According to rev-vdW-DF2, the reaction Rh(cod)(Cp)* + O* → Rh(cyclo[CCHCHCHCH])(cod)* + OH* on Rh(100) (cod: 1,5-cyclooctadiene) (remark: this method puts whole depositions too far uphill; an adsorbate's ring lies on the surface, and has nearly left its metal) has an energy change of the surface reaction, each species adsorbed on its own of -2.29 eV. According to PBE0-D3(BJ) on r2SCAN+rVV10 geometries, the reaction Al-N + NH3 → Al-NH2 + H-N of one molecule with one Al-N bond in amorphous Al₃O₃N network (one site selected for low TS energy, d(Al–N) = 2.04 Å, attacked Al with 1 O and 3 N neighbors, leaving N with 4 Al, ∠Al–N–Al = 107°, 110°, 112° from the attacked bond) (remark: the same calculation in r2SCAN+rVV10 missed its lab check on reaction energies; a learned potential made the glass; other bonds change too; the search is unsure in glasses with a metal) has a product-state energy with the free molecule plus empty glass as the zero of energy (negative = more stable) of -0.11 eV. According to optB88-vdW//rev-vdW-DF2, the reaction Al(N(CH3)2)2(Cp)* → Al(N(CH3)2)(Cp)* + N(CH3)2* on Al-terminated Ni2Al3(10-11) (remark: this method puts whole depositions too far uphill; an adsorbate's ring lies on the surface, and has nearly left its metal) has an energy change of the surface reaction, each species adsorbed on its own of -0.18 eV. According to r2SCAN+rVV10, the etch step (*Si)2(*SiH)SiH + H2O2(g) → (*Si)(*SiH)SiH(OH) + *Si(OH) (H2O2 breaking the Si-Si back bond; biaxially strained by +2%) on Si(100)-(2×1):H with one H per dimer atom (A_cell = 1.23 nm²) (remark: not checked against measurements) has a relative energy of the product (separated reactants = 0) of -4.34 eV. According to r2SCAN+rVV10, the reaction Si-O + HCl → Si-Cl + H-O of one molecule with one Si-O bond in amorphous SiO_x network with stoichiometry x = 1.5 (represented by Si₄₄O₆₆) (lowest value found among bonds of this type) (remark: this method missed its lab check on reaction energies; the glass is a bond-switching model) has a product-state energy with the free molecule plus empty glass as the zero of energy (negative = more stable) of -0.25 eV. At the optB88-vdW//rev-vdW-DF2 level, SiH₂I₂* dissociation to SiHI₂* and H* on the Ni/Si-terminated NiSi(111) surface at a preadsorbed Ni coverage of 7.8 nm⁻² (slab cell with a surface area of 1.16 nm²) (remark: not checked against measurements; the surface itself rearranges; an adsorbate has partly split; an adsorbed state may be short-lived; it may split as it lands) shows an energy change of the surface reaction, each species adsorbed on its own of 0.24 eV. At the r2SCAN+rVV10//rev-vdW-DF2 level, the reaction CHNH* → CH* + NH* on Al/Cu-terminated θ-CuAl2(101) (remark: not checked against measurements) shows an energy change of the surface reaction, each species adsorbed on its own of -0.40 eV. At the r2SCAN+rVV10 level, the reaction O-H* + Co(MeCp)2 → O-Co(MeCp)* + MeCpH (first ligand exchange) on hydroxylated (101) surface of α-cristobalite SiO₂, 4.9 OH nm⁻², all single silanols (in-plane supercell area 1.63 nm²) (remark: not checked against measurements; its electronic state is in doubt) shows an energy of reaction between isolated reactants and isolated products of 0.91 eV, an energy of reaction from isolated reactants to isolated products, at the best site identified of 0.55 eV and an energy of desorption of the gaseous product of 0.72 eV. At the optB88-vdW//rev-vdW-DF2 level, the reaction Si(CH3)(N(C(CH3)(NCH3))(CH3))* → SiN(C(CH3)(NCH3))(CH3)* + CH3* on Ni(111) (remark: not checked against measurements) shows an energy change of the surface reaction, each species adsorbed on its own of 0.48 eV. According to RPBE//rev-vdW-DF2, AlH(CH₃)₂* + RuCl₂(CO)₃* -> AlH(CH₃)₂Cl* + RuCl(CO)₃* on Al/Ru-terminated RuAl (110) (remark: this method puts whole depositions too far uphill) has an energy change of the surface reaction, each species adsorbed on its own of 0.08 eV. At the rev-vdW-DF2 level, the reaction HCHO* → HCO* + H* on Mo(110) precovered with 10.7 F per nm² (1.12 nm² cell) (remark: not checked against measurements; the layer rearranges into a higher form than its reference, and a lower one may exist; the layer has a lower arrangement that the search missed) shows an energy change of the surface reaction, each species adsorbed on its own of -0.48 eV. According to rev-vdW-DF2, the reaction Cu(vtms)* → Cu* + vtms* on Al/Cu-terminated η2-CuAl(001) (axes b < c < a) (vtms: vinyltrimethylsilane, SiC5H12) (remark: this method puts whole depositions too far uphill) has an energy change of the surface reaction, each species adsorbed on its own of -0.12 eV. At the rev-vdW-DF2//r2SCAN+rVV10 level, the reaction CH3* + H* → CH4(g) (recombinative desorption) at two bonded surface atoms (In-CH3 and P-H) on otherwise clean InP(110) (1.47 nm² cell) (remark: not checked against measurements) shows a reaction energy with products at infinite separation of -0.16 eV, a reaction energy to the adsorbed products, before desorption of -0.33 eV and an energy of desorption of the gaseous product of 0.16 eV. According to r2SCAN+rVV10, the reaction C=C + HBr → C(Br)-CH of one molecule with one C=C bond in hydrogenated amorphous carbon (a-C:H) with 36% H (modelled as C96H54) (at one 1.34 Å bond picked for a low transition state, with the attacked C bonded to 3 C, and the double bond's other C to 1 H and 2 C at angles of 119° and 126° to the bond) (remark: this method missed its lab check on reaction energies; the glass is a bond-switching model) has a product-state energy with the free molecule plus empty glass as the zero of energy (negative = more stable) of -0.64 eV. According to r2SCAN+rVV10//rev-vdW-DF2, the reaction cyclo[CH2CH2CH2CH2CHCH]* → cyclo[CH2CH2CH2CHCHCH]* + H* on Pt(111) (remark: not checked against measurements) has an energy change of the surface reaction, each species adsorbed on its own of -0.51 eV. At the r2SCAN on r2SCAN+rVV10 geometries level, the reaction B-N + H2S → B-SH + H-N of one molecule with one B-N bond in sp²-hybridized amorphous BN (for cleavage of one 1.48 Å bond chosen for its low transition- and final-state energies, with attack on B bound to 3 N and the leaving N bridging 3 B at 102° and 143° to the cleaved bond) (remark: the same calculation in r2SCAN+rVV10 missed its lab check on reaction energies; the glass is a bond-switching model; other bonds change too) shows a product-state energy with the free molecule plus empty glass as the zero of energy (negative = more stable) of -1.64 eV. According to rev-vdW-DF2//r2SCAN+rVV10, the etch step *InCl + HCl(g) → *InCl-Cl + H (on 1 O) (HCl splitting its H-Cl bond; once the site has reacted with 1 HCl) on clean (111) face of In₂O₃ in the bixbyite structure (A_cell = 1.78 nm²) (remark: not checked against measurements; other bonds change too; the product isn't quite the equation's) has a relative energy of the product (separated reactants = 0) of -1.07 eV. According to RPBE//rev-vdW-DF2, the reaction Ta((CH3)3CN)(N(CH3)2)2N* + H* → Ta((CH3)3CN)(N(CH3)2)N* + HN(CH3)2* on N-terminated ε-TaN(10-11) (remark: this method puts whole depositions too far uphill) has an energy change of the surface reaction, each species adsorbed on its own of 0.04 eV. According to RPBE//rev-vdW-DF2, the reaction H2O* + O* → 2 OH* on Al/Co-terminated CoAl(110) precovered with 13.2 O per nm² (slab cell with a surface area of 0.91 nm²) (remark: not checked against measurements; the surface itself rearranges; the layer rearranges into a higher form than its reference, and a lower one may exist; an adsorbed state may be short-lived; may include a further rebuilding of the surface) has an energy change of the surface reaction, each species adsorbed on its own of -2.66 eV. At the r2SCAN+rVV10 level, the reaction Si-C + H2S → Si-SH + H-C of one molecule with one Si-C bond in organosilicate glass (SiCOH) with 25% of its bridges as Si-CH₂-Si (Si₃₂C₁₆O₄₈H₃₂ model) (attack at the Si of one SiO2C2 unit, 1.87 Å bond picked for low saddle-point energy, leaving C attached to 2 H and 2 Si at 109°, 110° and 111° to this bond) (remark: this method missed its lab check on reaction energies; the glass is a bond-switching model) shows a product-state energy with the free molecule plus empty glass as the zero of energy (negative = more stable) of 0.36 eV. According to RPBE//r2SCAN+rVV10, the etch step (*N)3SiF + CH3F(g) → (*N)2SiF2 + *N(CH3) (CH3F breaking the Si-N back bond) on amorphous Si₃N₄ terminated with 4.3 F atoms and 4.3 NH groups per nm² (reacting Si: initial d(Si-F) = 1.58 Å, d(Si-N) = 1.73, 1.77, 1.80 Å, 1.80 Å bond broken, 1.16 nm² supercell) (remark: not checked against measurements; its edge-sharing tetrahedra may be unusually reactive; one patch of a glass that a learned potential made; one site of one small amorphous model; the surface is metastable, as it has a lower form) has a relative energy of the product (separated reactants = 0) of -0.21 eV. According to RPBE//rev-vdW-DF2, the reaction CCF3* → CCF2* + F* on Ir(100) (remark: not checked against measurements) has an energy change of the surface reaction, each species adsorbed on its own of 0.43 eV. At the optB88-vdW//rev-vdW-DF2 level, W(C₆H₆)₂* → W(C₆H₆)* + C₆H₆* on W(110) (remark: this method puts whole depositions too far uphill; an adsorbate's ring lies on the surface, and has nearly left its metal) shows an energy change of the surface reaction, each species adsorbed on its own of -4.17 eV. According to r2SCAN+rVV10, the etch step F2(g) → 2 F (together on 1 S) (F2 breaking its F-F bond) on monolayer WS2 (A_cell = 1.39 nm²) (remark: not checked against measurements) has a relative energy of the product (separated reactants = 0) of -1.76 eV. According to r2SCAN+rVV10//rev-vdW-DF2, the reaction SiH2Cl2* → SiHCl2* + H* on Si-terminated TaSi2(10-12) precovered with 7.9 Br per nm² (1.53 nm² cell) (remark: not checked against measurements; the surface itself rearranges; an adsorbed state may be short-lived; it may split as it lands; the layer rearranges into a higher form than its reference, and a lower one may exist; the layer has a lower arrangement that the search missed; may include a further rebuilding of the surface) has an energy change of the surface reaction, each species adsorbed on its own of 0.44 eV. According to optB88-vdW//rev-vdW-DF2, the reaction Hf(cyclo[CCHCHCHCH])Cp(NH)* → Hf(cyclo[CCHCHCHCH])(NH)* + (Cp)* on Hf/N-terminated HfN(100) (remark: this method puts whole depositions too far uphill) has an energy change of the surface reaction, each species adsorbed on its own of 0.57 eV. According to rev-vdW-DF2, the elementary step CH₃CH₂I* → C₂H₅* + I* on CH₃-covered Ru(0001) with 5.9 preadsorbed CH₃ per nm² (slab cell with a surface area of 1.02 nm²) (remark: not checked against measurements) has an energy change of the surface reaction, each species adsorbed on its own of -1.57 eV. According to PBE0-D3(BJ) on r2SCAN+rVV10 geometries, the reaction La-O + NH3 → La-NH2 + H-O of one molecule with one La-O bond in amorphous La₂Hf₂O₇ network (for one 2.57 Å bond chosen as representative, with 6 O around the La under attack and 4 La around the leaving O, at 97°, 98° and 146° to the bond) (remark: the same calculation in r2SCAN+rVV10 missed its lab check on reaction energies; a learned potential made the glass; other bonds change too; the search is unsure in glasses with a metal; the attacked bond doesn't fully break) has a product-state energy with the free molecule plus empty glass as the zero of energy (negative = more stable) of 0.70 eV. At the RPBE//rev-vdW-DF2 level, the reaction Al(CH3)* → Al* + CH3* on Al/Rh-terminated RhAl(110) precovered with 5.9 Al(CH3) per nm² (slab cell with a surface area of 1.01 nm²) (remark: this method puts whole depositions too far uphill; the layer rearranges into a higher form than its reference, and a lower one may exist) shows an energy change of the surface reaction, each species adsorbed on its own of 1.90 eV. According to r2SCAN+rVV10, the reaction NH3(g) + C2H5* → NH2* + C2H6(g) (exchange with a surface group; the molecule's H atom bonds to the surface group's C atom, and the rest of the molecule stays on the surface) at a surface Ga atom on otherwise H-covered GaN(0001) (H on three top atoms in four, a neighbouring Ga bears H, 1.05 nm² cell) (remark: not checked against measurements) has a reaction energy from separated reactants to adsorbed products, before desorption of -0.72 eV and an energy of desorption of the gaseous product of 0.06 eV. At the rev-vdW-DF2 on r2SCAN+rVV10 geometries level, the reaction Ge-Se + HF → Ge-F + H-Se of one molecule with one Ge-Se bond in amorphous GeSe network (at a typical Ge–Se–Ge linkage of 98°, breaking bond 2.4 Å, target Ge bonded to 4 Se, leaving Se to 2 Ge) (remark: the same calculation in r2SCAN+rVV10 missed its lab check on reaction energies; a learned potential made the glass) shows a product-state energy with the free molecule plus empty glass as the zero of energy (negative = more stable) of 0.73 eV. According to rev-vdW-DF2, SiH₃Cl* → SiH₃* + Cl* on a CoSi(100) slab (Co/Si-terminated) with a preadsorbed EtCp coverage of 1.9 nm⁻² (slab cell with a surface area of 1.56 nm²) (remark: not checked against measurements; it may split as it lands) has an energy change of the surface reaction, each species adsorbed on its own of -0.21 eV.